r2SCAN predicts that Hf2TiO6 [P42/mnm] has a hole mass (in the ab plane) of 2.0 m_e and a hole mass (along c) of 2.3 m_e.

r2SCAN predicts that dolomite (calcium magnesium carbonate) has a hole mass (in the ab plane) of 3.7 m_e.

r2SCAN+U predicts that orthorhombic CsFeCl₃·2H₂O [Pcca] has a hole mass (along a) of 4.4 m_e and a hole mass (along c) of 22 m_e.

r2SCAN+rVV10 gives tetragonal K₅CoO₂Te [P4/mmm] a hole mass (in the ab plane) of 16 m_e.

r2SCAN+rVV10 gives monoclinic Rb₂Sc₂PaSe₆ [C2/m] a hole mass (at 2° from a) of 40 m_e.

r2SCAN+rVV10 predicts that monoclinic Ag₂Pb₂US₆ [C2/m] has a hole mass (along c) of 0.55 m_e, a hole mass (along b) of 1.1 m_e and a hole mass (normal to the bc plane) of 1.2 m_e.

r2SCAN gives KAsF6 [R-3] a hole mass (in the ab plane) of 10 m_e and a hole mass (along c) of 19 m_e.

r2SCAN+rVV10 predicts that monoclinic C₇H₅Br₂O₂Re [P2₁/m] has a hole mass (along a) of 1.3 m_e, a hole mass (along b) of 7.7 m_e and a hole mass (normal to the ab plane) of 41 m_e.

r2SCAN gives tetragonal CsLiUF₈ [I-4] a hole mass (in the ab plane) of 9.2 m_e.

r2SCAN+rVV10 predicts that hexagonal Li₂Ba₂AsP [P-6m2] has a hole mass (in the ab plane) of 0.58 m_e and a hole mass (along c) of 0.60 m_e.

r2SCAN gives Cu2CdGeTe2S2 [Fmm2] a hole mass (along a) of 0.21 m_e, a hole mass (along c) of 1.1 m_e and a hole mass (along b) of 6.3 m_e.

r2SCAN predicts that rhombohedral Mg₂ZnIrO₆ [R3] has a hole mass (in the ab plane) of 4.1 m_e and a hole mass (along c) of 4.2 m_e.

r2SCAN+rVV10 predicts that RbTbCdBr6 [P-31c] has a hole mass (in the ab plane) of 5.0 m_e and a hole mass (along c) of 24 m_e.

r2SCAN+rVV10 gives monoclinic C₁₆H₁₄N₂OS [P2₁] a hole mass (along a) of 1.4 m_e, a hole mass (along b) of 9.8 m_e and a hole mass (normal to the ab plane) of 32 m_e.

r2SCAN gives monoclinic ZnZr₂F₁₁ [C2/c] a hole mass (at 6° from a) of 6.7 m_e, a hole mass (along b) of 18 m_e and a hole mass (at 6° from the normal to the ab plane) of 43 m_e.

r2SCAN+U gives orthorhombic perovskite ytterbium chromite a hole mass (along a) of 3.3 m_e, a hole mass (along b) of 4.1 m_e and a hole mass (along c) of 5.1 m_e.